Crystal & System & Theory & Remark & Result \\
\hline
otherwise H-covered Ge(001)-2×1 & reaction GeH3C4H9(g) → GeH2C4H9* + H* (dissociative adsorption) at the two atoms of one dimer (bare Ge and bare Ge), 2.56 nm² cell & transition-state theory on rev-vdW-DF2//r2SCAN+rVV10 & r2SCAN+rVV10 missed its lab check on barriers & log10 of the rate constant of crossing the barrier in s⁻¹ (from the adsorbed state, 300 °C) 7.6; log10 of the rate constant of crossing the barrier in s⁻¹ (from the adsorbed state, 400 °C) 8.3; log10 of the rate constant of crossing the barrier in s⁻¹ (from the adsorbed state, 500 °C) 8.8 \\
amorphous Si₃N₄ slab bearing 4.3 NH₂ and 4.3 NH per square nanometer of surface & etch step (*N)SiF3 + HCl(g) → *NH + SiClF3(g) (HCl breaking the last Si-N back bond; once the site has reacted with 2 HF), initial coordination shell of the reacting Si: 3 F at 1.58, 1.58 and 1.58 Å plus 1 N at 1.67 Å, scissile bond 1.67 Å, supercell area 1.16 nm² & transition-state theory on rev-vdW-DF2//r2SCAN+rVV10 & r2SCAN+rVV10 missed its lab check on barriers; a higher saddle may lie on the way; a proton is already shared or passed in the adsorbed state; its edge-sharing tetrahedra may be unusually reactive; one patch of a glass that a learned potential made; one site of one small amorphous model; the surface is metastable, as it has a lower form & log10 of the rate constant of crossing the barrier in s⁻¹ (from the adsorbed state, 25 °C) -10.6; log10 of the rate constant of crossing the barrier in s⁻¹ (from the adsorbed state, 250 °C) -0.7; log10 of the rate constant of crossing the barrier in s⁻¹ (from the adsorbed state, 600 °C) 4.5 \\
Si(111) with a monolayer of Br (one on each outermost Si atom) & etch step (*Si)3SiBr + H2O(g) → (*Si)2SiBr(OH) + *SiH (H2O breaking the Si-Si back bond), 1.15 nm² supercell & transition-state theory on r2SCAN+rVV10 & this method missed its lab check on barriers; a higher saddle may lie on the way & log10 of the rate constant of crossing the barrier in s⁻¹ (from the adsorbed state, 25 °C) -35.4; log10 of the rate constant of crossing the barrier in s⁻¹ (from the adsorbed state, 250 °C) -16.2 \\
(101) surface of α-cristobalite SiO₂ with 4.9 Q³ silanols per nm² & reaction O-H* + SnMe4 → O-SnMe3* + CH4 (first ligand exchange), 1.63 nm² surface cell & transition-state theory on HSE06-D3(BJ)//r2SCAN+rVV10 with a ωB97M-V cluster correction & r2SCAN+rVV10 missed its lab check on barriers & log10 of the rate constant of crossing the barrier in s⁻¹ (from the adsorbed state, 100 °C) -4.7; log10 of the rate constant of crossing the barrier in s⁻¹ (from the adsorbed state, 200 °C) -1.2; log10 of the rate constant of crossing the barrier in s⁻¹ (from the adsorbed state, 300 °C) 1.0; log10 of the rate constant of crossing the barrier in s⁻¹ (from the adsorbed state, 400 °C) 2.6 \\
clean (110) facet of GaAs & etch step *GaCl2 + Cl2(g) → *GaCl2-Cl + Cl (on 1 As), where Cl is shared with Ga (Cl2 splitting its Cl-Cl bond; once the site has reacted with 2 Cl2), 1.35 nm² supercell & transition-state theory on RPBE//r2SCAN+rVV10 & not checked against measurements; a barrierless path may exist; a higher saddle may lie on the way; a lower path may exist; the molecule first splits at other atoms; the saddle covers only a later part of the step & log10 of the rate constant of crossing the barrier in s⁻¹ (from the start of the path, 25 °C) 8.4; log10 of the rate constant of crossing the barrier in s⁻¹ (from the start of the path, 250 °C) 10.2; log10 of the rate constant of crossing the barrier in s⁻¹ (from the start of the path, 600 °C) 11.2 \\
unpassivated InP(110) surface & reaction H2O → OH* + H* (dissociative adsorption), surface cell area 1.47 nm² & transition-state theory on RPBE//r2SCAN+rVV10 & r2SCAN+rVV10 missed its lab check on barriers & log10 of the rate constant of crossing the barrier in s⁻¹ (from the adsorbed state, 300 °C) 1.2; log10 of the rate constant of crossing the barrier in s⁻¹ (from the adsorbed state, 400 °C) 2.9 \\
bare Al(111) & reaction Co(C5H5)(CO)* → Co(C5H5)* + CO* (further dissociation; following CoCp(CO)2 → Co(C5H5)(CO)* + CO*; the grafted Co is bonded to three Al of the surface), 1.10 nm² cell & transition-state theory on rev-vdW-DF2//r2SCAN+rVV10 & not checked against measurements & log10 of the rate constant of crossing the barrier in s⁻¹ (100 °C) 5.9; log10 of the rate constant of crossing the barrier in s⁻¹ (200 °C) 7.3; log10 of the rate constant of crossing the barrier in s⁻¹ (300 °C) 8.3; log10 of the rate constant of crossing the barrier in s⁻¹ (400 °C) 9.0 \\
hydroxylated β-Ga2O3(010), with 5.8 terminal OH and 5.8 bridging OH per nm² & reaction O-H* + AlCl3 → O-AlCl2* + HCl (first ligand exchange), 1.37 nm² cell & transition-state theory on rev-vdW-DF2//r2SCAN+rVV10 & r2SCAN+rVV10 missed its lab check on barriers; a lower path may exist; the products lie above the transition state; the saddle may be that of another motion & log10 of the rate constant of crossing the barrier in s⁻¹ (from an intermediate, 100 °C) 1.4; log10 of the rate constant of crossing the barrier in s⁻¹ (from an intermediate, 200 °C) 4.1; log10 of the rate constant of crossing the barrier in s⁻¹ (from an intermediate, 300 °C) 5.8; log10 of the rate constant of crossing the barrier in s⁻¹ (from an intermediate, 400 °C) 7.0 \\